Task: estimate the r2SCAN meta-GGA result for a S atom occupying an O lattice site (S$_{O}$) in Nb$_2$O$_2$F$_3$ (space group C2/c, no. 15) (1-in-8 replacement).
Answer: ΔE$_{sub}$ 3.47 eV

Task: estimate the r2SCAN+SOC result for a Bi atom occupying a S lattice site (Bi$_{S}$) (next to 1 Ag, 1 Cd and 2 In) in AgCd$_2$InS$_4$ (space group Cm, no. 8) (1-in-16 replacement) (remark: doubtful: it includes the strain energy of another functional's geometry).
Answer: ΔE$_{sub}$ 2.22 eV

Q: What does MACE-MPA-0 (machine-learned potential) give for a Ta atom occupying a Hf lattice site (Ta$_{Hf}$) in Be$_{17}$Hf$_2$ (space group R-3m, no. 166) (1-in-4 replacement)?
A: The ΔE$_{sub}$ is 0.37 eV.

Task: estimate the HSE06 hybrid DFT result for a Ti atom occupying a Hf lattice site (Ti$_{Hf}$) (site 1 of 2) in Hf$_4$C$_2$AsTe (space group P-6m2, no. 187) (1-in-16 replacement).
Answer: ΔE$_{sub}$ 0.37 eV

Q: What does GGA-PBEsol give for an Ag atom occupying a Ni lattice site (Ag$_{Ni}$) (site 1 of 2) in PtNi$_2$Cu$_3$Al$_6$ (space group P4mm, no. 99) (1-in-8 replacement)?
A: The ΔE$_{sub}$ is 1.55 eV.

Task: estimate the GGA-PBEsol result for Mo substituting for V in Zr2VCN2 (space group P3m1) (1 in 4).
Answer: ΔE$_{sub}$ 0.96 eV

Task: estimate the HSE06 hybrid DFT result for a Te atom occupying a Cu lattice site (Te$_{Cu}$) (site 2 of 2) in Cu$_3$PSe$_4$ (space group Pmn2$_1$, no. 31) (1-in-12 replacement) (remark: doubtful: it includes the strain energy of another functional's geometry).
Answer: ΔE$_{sub}$ 2.74 eV

Q: What does BEEF-vdW give for a Fe atom occupying a Ta lattice site (Fe$_{Ta}$) in M-type LuTaO$_4$ (1-in-4 replacement)?
A: The ΔE$_{sub}$ is 7.52 eV.

Task: estimate the r2SCAN+rVV10 result for a Si atom occupying an As lattice site (Si$_{As}$) (4-fold site) in YCuAs$_2$ (space group C2/m, no. 12) (1-in-16 replacement) (remark: doubtful: the cells may differ in a second way, such as a distortion that only some of them made, so their differences needn't come from the stated change).
Answer: ΔE$_{sub}$ 1.24 eV

Task: estimate the HSE06 hybrid DFT result for Ga substituting for Al (site 4 of 5) in La2AgAl7 (space group P4mm) (1 in 28).
Answer: ΔE$_{sub}$ -0.13 eV

Task: estimate the GGA-PBEsol result for Te substituting for Cl in Cs2NbClI5 (space group I4mm) (1 in 4).
Answer: ΔE$_{sub}$ 1.63 eV

Q: What does GGA-PBEsol give for Ga substituting for Si in KEuSiS4 (space group P21/m) (1 in 4)?
A: The ΔE$_{sub}$ is 0.92 eV.

Q: What does GGA-PBEsol give for an In atom occupying a Mg lattice site (In$_{Mg}$) in MgZnSi$_2$P$_4$ (space group I-4, no. 82) (1-in-5 replacement)?
A: The ΔE$_{sub}$ is 1.50 eV.

Task: estimate the HSE06 hybrid DFT result for a Ru atom occupying a Co lattice site (Ru$_{Co}$) (site 1 of 3) in Hf$_2$Co$_5$B$_4$ (space group Fmmm, no. 69) (1-in-15 replacement).
Answer: ΔE$_{sub}$ -0.18 eV

Task: estimate the MACE-MPA-0 (machine-learned potential) result for a Zn atom occupying an Al lattice site (Zn$_{Al}$) in La$_2$PtAl$_3$ (space group R-3m, no. 166) (1-in-12 replacement).
Answer: ΔE$_{sub}$ 0.36 eV

Q: What does MACE-MPA-0 (machine-learned potential) give for a Si atom occupying a Sn lattice site (Si$_{Sn}$) in SnS$_2$ (space group I4$_1$/amd, no. 141) (1-in-8 replacement)?
A: The ΔE$_{sub}$ is -0.19 eV.

Q: What does PET-OMAD-S (machine-learned potential) give for a Se atom occupying an As lattice site (Se$_{As}$) (next to 1 As and 5 In) in InGaAs$_2$ (space group Amm2, no. 38) (1-in-24 replacement)?
A: The ΔE$_{sub}$ is -0.40 eV.

Q: What does r2SCAN+rVV10 give for Ru substituting for Bi in rhombohedral Bi2Te3 (space group R-3m) (1 in 14) (remark: doubtful)?
A: The ΔE$_{sub}$ is 1.31 eV.

Q: What does r2SCAN meta-GGA give for Co substituting for Rh in SrRhAuGa2 (space group Cmme) (1 in 6)?
A: The ΔE$_{sub}$ is 1.73 eV.

Task: estimate the r2SCAN+rVV10 result for a substitutional chromium impurity at the vanadium site (Cr_V) in WVS₄ (space group P3̄m1) (substituted fraction x = 1/6).
Answer: ΔE$_{sub}$ 1.10 eV

Q: What does GGA-PBEsol give for an In atom occupying an Ag lattice site (In$_{Ag}$) (next to 10 Ag and 2 Pd) in Pd$_2$Ag$_7$ (space group P-31m, no. 162) (1-in-21 replacement)?
A: The ΔE$_{sub}$ is -0.35 eV.

Q: What does r2SCAN+SOC give for a K atom occupying a Ba lattice site (K$_{Ba}$) in BaHgSnS$_4$ (space group Ama2, no. 40) (1-in-4 replacement)?
A: The ΔE$_{sub}$ is 3.85 eV.

Task: estimate the r2SCAN meta-GGA result for a Co atom occupying a vanadium lattice site (Co$_{V}$) in L12 VRh$_3$ (1-in-8 replacement).
Answer: ΔE$_{sub}$ 1.72 eV

Q: What does GGA-PBEsol give for an Au atom occupying a Si lattice site (Au$_{Si}$) in beta-MoSi$_2$ (1-in-18 replacement) (remark: doubtful)?
A: The ΔE$_{sub}$ is 1.90 eV.